With r²SCAN, we obtain for barium platinum germanide (BaPtGe) in P2_13 a bulk elastic modulus of 73 GPa. Calculations on barium lead aluminum oxide (BaPbAl4O8) in P2_1 with r²SCAN yield a bulk elastic modulus of 83 GPa. Calculations on terbium beryllium germanide (TbBeGe) in P6_3/mmc with r²SCAN yield a bulk elastic modulus of 96 GPa. Calculations on ThCr2Si2-type Co2TlS2 in I4/mmm with r²SCAN yield a bulk elastic modulus of 54 GPa. With r²SCAN, we obtain for LiAlGe in P4/nmm a bulk elastic modulus of 47 GPa. With r2SCAN+U, we obtain for titanium tantalum oxide (TiTa2O3) in P4/mmm a bulk elastic modulus of 265 GPa. With r²SCAN, we obtain for Hf4Zn4Cd2Ba7O21 in Cm a bulk elastic modulus of 89 GPa. Calculations on AlRb2OHF5 in P2 with r2SCAN+rVV10 yield a bulk elastic modulus of 36 GPa. With r²SCAN, we obtain for lead tin selenide (PbSnSe4) in P4_122 a bulk elastic modulus of 32 GPa. Calculations on Ba3Na4Ge2N6 in C2/m with r²SCAN yield a bulk elastic modulus of 69 GPa. Calculations on thallium lead oxide (Tl2Pb2O3) in P2_1/c with r²SCAN yield a bulk elastic modulus of 24 GPa. With r2SCAN+D4, we obtain for Y2LiNCl2 in P-3m1 a bulk elastic modulus of 69 GPa.